First-principles data

compound	system	functional	Wiberg bond order from Ta to the ligand's O on N	Wiberg bond order from Ta to the ligand's amine N	lowest Wiberg bond order from Ta to hydroxide	highest Wiberg bond order from Ta to hydroxide	Wiberg bond order from Ta to water
water-solvated [Ta(NH2O)(OH)4(H2O)] complex	distorted pentagonal bipyramidal, singlet, ligand bound by 1 O on N and 1 amine N; ligand, in any protonation state: hydroxylamine	ωB97M-V/SMD//B3LYP-D4 with no outer waters	0.63	0.43	0.74	0.84	0.27